First-principles data

With HSE06 hybrid DFT, we obtain for antisite Ga on the As sublattice in zincblende gallium arsenide (charge +1, spin 3/2, about Td symmetry, nucleus: As with 4 Ga at 2.44 to 2.47 Å, 4.03 Å from the atom with the most spin, mean of 12 alike) (remark: the ground state is unsure; the isotropic part lacks core polarization; in a test radical the isotropic part was over 25% off the all-electron value) a principal ⁷⁵As hyperfine value (smallest in size) of 2.27 MHz, a principal ⁷⁵As hyperfine value (middle in size) of 2.58 MHz and a principal ⁷⁵As hyperfine value (largest in size) of 23.3 MHz.